The Al_Si–F_O complex in quartz (silica) (P3221) (charge 0, C1 symmetry, atom: the defect's F, with 1 Si and 1 Al as neighbours) was studied in r2SCAN meta-GGA, where its ∠Si–F–Al equals 142 degrees.